hcp Ru(0001) / 12.3 H atoms nm⁻² / hcp Ru(0001) (listed from the bottom up, close-packed rows parallel) was studied in PBEsol (remark: the same calculation in r2SCAN missed its lab check; an idealized interface), where its work of separation W_sep at the weakest plane equals 4.24 J m⁻².

the Σ25 (430)[001] symmetric tilt grain boundary in CsCl-type RhAl was studied in RPBE (remark: not checked against measurements; may depend on the cell's size), where its work of separation equals 2.31 J m⁻².

the Σ67(972)[-111] symmetric tilt boundary in an fcc Ir bicrystal was studied in PBEsol (remark: not checked against measurements), where its work of separation equals 4.66 J m⁻².

the Σ5 [001] asymmetric tilt CSL boundary joining the (740) and (810) planes in fcc rhodium was studied in PBEsol (remark: not checked against measurements), where its work of separation equals 4.24 J m⁻².

Within RPBE, the fcc Cu(111)/Cu(111) interface with 3 × 10¹⁴ S atoms/cm² between the two sides (listed from the bottom up, close-packed rows parallel, the two leads twinned) (remark: the same calculation in r2SCAN missed its lab check; an idealized interface) is found to have a work of separation W_sep at the weakest plane of 1.65 J m⁻².

Within RPBE, the Σ7 (321)[-111] symmetric tilt grain boundary in bcc Fe (remark: not checked against measurements) is found to have a work of separation of 3.29 J m⁻².

the (122) twin boundary in MnP-type NiSi was studied in RPBE (remark: not checked against measurements; the work of separation may be too high; may not be converged; the cut leaves faces that lie above the crystal's plain ones), where its work of separation equals 2.29 J m⁻².

the Σ3 (10-10) twin boundary in corundum Al2O3 was studied in HSE06 (remark: not checked against measurements), where its work of separation equals 4.25 J m⁻².